Computed values

compound  space group  case  method  remark  formation enthalpy [eV]
hexagonal WNiP  P-62m  neutral P vacancy, site 2d at 1/3 2/3 0.5, P-rich  r²SCAN  -  1.93
LaPdAl3  I4mm  neutral La vacancy, La-rich  r²SCAN  -  4.47
CuB2S4O16  P-1  neutral Cu vacancy, Cu-rich  r²SCAN  -  5.04
Sr2CaP4  Fdd2  neutral Ca vacancy, Ca-rich  r²SCAN+rVV10  -  4.71
monoclinic Rh2Al9  P21/c  neutral Al vacancy, site 2a at 0 0 0, Al-rich  r²SCAN  -  1.43
Sc5Hf3N8  R-3m  neutral N vacancy, site 6c at 0 0 0.25, N-rich  r²SCAN  -  4.53
NASICON-type NaHf2(AsO4)3  -  neutral O vacancy, site 36f at 0.01 0.19 0.19, O-rich  r²SCAN  -  2.92
pyrite-type silicon diarsenide  -  neutral Si vacancy, Si-rich  r²SCAN  ends as As on Si's site beside a vacancy of As  1.65
tetragonal Ag2CuPS4  I-4  neutral P vacancy, P-rich  r²SCAN  -  3.30
orthorhombic calcium difluoride  Pnma  neutral F vacancy, site 4c at 0.48 0.25 0.84, F-rich  r²SCAN  -  7.00
MoSeS  P-6m2  neutral Se vacancy, Se-rich  r²SCAN+rVV10  -  2.66
mullite-type Bi2Fe4O9  -  neutral O vacancy, site 2d at 0 0.5 0.5, O-rich  r²SCAN+U  -  3.67
hexagonal ThNi5  P6/mmm  neutral Ni vacancy, site 2c at 1/3 2/3 0, Ni-rich  r²SCAN  -  1.02
tetragonal Pd8Te  I4/mmm  neutral Pd vacancy, site 8h at 0.33 0.33 0, Pd-rich  r²SCAN  -  0.70
La2Si2O7  P1  neutral Si vacancy, site 1a at 0.46 0.87 0.05, Si-rich  r²SCAN  -  11.69
orthorhombic HfSnS3  Pnma  neutral Sn vacancy, Sn-rich  r²SCAN+rVV10  -  2.59